At the WC level, a monoclinic AuIn6Bi2(100) slab [P2/m, #10] (13.4 Å film) shows a density of states within about 0.2 eV of the Fermi energy of 0.449 states/eV per atom.
According to DFT (r2SCAN), the (10-10) surface of Nb2Co3Al [P63/mmc] (12.6 Å film) has a density of states within about 0.2 eV of the Fermi energy of 1.143 states/eV per atom.
At the DFT (r2SCAN) level, an orthorhombic ZrTiN(100) slab [Pmn2_1, #31] (7.9 Å film) shows a density of states within about 0.2 eV of the Fermi energy of 0.820 states/eV per atom.
At the DFT (r2SCAN) level, rhombohedral Zr6AlN [R-3, #148] shows a density of states within about 0.2 eV of the Fermi energy of 0.851 states/eV per atom.
According to DFT (r2SCAN), a (100) film of TaVMo (about 8 Å thick (on the ordered crystal's own axes), with Nb for the outermost V) has a density of states within about 0.2 eV of the Fermi energy of 0.815 states/eV per atom.
At the optB88-vdW level, a tetragonal Hf3Ge2(101) slab [P4/mbm, #127] (8.1 Å film) shows a density of states within about 0.2 eV of the Fermi energy of 0.773 states/eV per atom.
According to rVV10, a sheet of triclinic NbReS4 [P-1, #2] (2 layers) has a density of states within about 0.2 eV of the Fermi energy of 0.358 states/eV per atom.
At the DFT (r2SCAN) level, a rhombohedral Bi2SbTe(10-10) slab [R-3m, #166] (5.3 Å film) (remark: doubtful) shows a density of states within about 0.2 eV of the Fermi energy of 0.254 states/eV per atom.
At the HSE12s level, a cubic Co2GaGe(110) slab [Fm-3m, #225] (8.1 Å film) shows a density of states within about 0.2 eV of the Fermi energy of 0.136 states/eV per atom, a spin polarisation in the vicinity of the Fermi level of 65.25 % and a highest spin moment of any atom of 1.947 Bohr magnetons.
According to DFT (PBEsol), a tetragonal LaYBC2(100) slab [I4mm, #107] (5.6 Å film) has a density of states within about 0.2 eV of the Fermi energy of 0.655 states/eV per atom.
According to hybrid DFT (HSE06), a rhombohedral TiPt2Al4(11-20) slab [R-3m, #166] (10.7 Å film) has a density of states within about 0.2 eV of the Fermi energy of 0.256 states/eV per atom, a spin polarisation in the vicinity of the Fermi level of 4.84 % and a highest spin moment of any atom of 0.986 Bohr magnetons.
At the rVV10 level, monoclinic PtTa2Se6 [C2/m, #12] shows a density of states within about 0.2 eV of the Fermi energy of 0.163 states/eV per atom.
At the hybrid DFT (HSE06) level, the (010) surface of Zr5TiZn6 [Cmmm] (20.7 Å film) shows a density of states within about 0.2 eV of the Fermi energy of 0.329 states/eV per atom.
At the HSE12 level, a sheet of monoclinic MoVS4 [Cm, #8] (2 layers) shows a density of states within about 0.2 eV of the Fermi energy of 0.244 states/eV per atom.
According to DFT (PBEsol), the (101) surface of V4SiSb2 [I4/mcm] (4.2 Å film) has a density of states within about 0.2 eV of the Fermi energy of 0.900 states/eV per atom.
According to rMS-RPBEl, a trigonal Ca2Pd4InSn(10-10) slab [P-3m1, #164] (11.8 Å film) has a density of states within about 0.2 eV of the Fermi energy of 0.513 states/eV per atom.
At the HSEsol level, an orthorhombic Hf2CrN3(001) slab [Immm, #71] (13.8 Å film) shows a density of states within about 0.2 eV of the Fermi energy of 0.179 states/eV per atom, a spin polarisation in the vicinity of the Fermi level of 15.75 % and a highest spin moment of any atom of 2.877 Bohr magnetons.
According to optB88-vdW, the (110) surface of Hf3MoRu2 [P4/mmm] (9.1 Å film) has a density of states within about 0.2 eV of the Fermi energy of 1.037 states/eV per atom.
According to DFT (LDA), a tetragonal YIrSi3(100) slab [I4mm, #107] (4.2 Å film) has a density of states within about 0.2 eV of the Fermi energy of 0.595 states/eV per atom.
According to DFT (PBEsol), a (11-20) film of ordered Hf0.75Ti0.25P (about 7 Å thick, with As for the outermost P) has a density of states within about 0.2 eV of the Fermi energy of 0.641 states/eV per atom.
According to rev-vdW-DF2, a MAX-phase V2GaC(10-10) slab (7.5 Å film) has a density of states within about 0.2 eV of the Fermi energy of 0.856 states/eV per atom.
According to hybrid DFT (HSE06), a rhombohedral Ti3Rh4Au(10-10) slab [R-3m, #166] (5.0 Å film) has a density of states within about 0.2 eV of the Fermi energy of 0.440 states/eV per atom.
According to DFT (PBEsol), TiPdIn [P63/mmc] has a density of states within about 0.2 eV of the Fermi energy of 0.753 states/eV per atom.
At the DFT (LDA) level, SrLaSi4 [I-4m2] shows a density of states within about 0.2 eV of the Fermi energy of 0.352 states/eV per atom.